Compound	Symmetry	Method	Remark	Total magnetic moment per atom [Bohr magnetons per atom]
Y₂FeCo₂	No. 64	DFT-r2SCAN	-	0.00
Ti₄ON₃	No. 221	DFT-r2SCAN	-	0.00
YCoW₂O₈	No. 2	r²SCAN+U	the magnetic order is undecided	0.17
antiperovskite Sr₃SnO	-	r²SCAN+rVV10	-	0.00
HgBeSe₂	No. 122	DFT-r2SCAN	-	0.00
Ba₂GaSbS₅	No. 62	r²SCAN+rVV10	-	0.00
TbCuGe	No. 186	DFT-r2SCAN	4f moments left out	0.00
In₃GaO₆	No. 148	DFT-HSE06	-	0.00